DFT results

| compound | symmetry | system | method | remark | largest spin moment on one atom [μB] |
|---|---|---|---|---|---|
| magnesium cadmium manganese sulfide MgCd2MnS4 | Pm | [100], [001] shear strain component = +1.8% | HSE | - | 4.461 |
| cerium yttrium scandium oxide Ce2YScO6 | P3m1 | - | LDA (VWN) | - | 0.864 |
| IrMn | P4/mmm | +3% uniaxial strain along [110] | GGA-PBE | doubtful | 1.252 |
| vanadium nickel boride VNi2B12 | C2/c | - | GGA-PBE | - | 0.000 |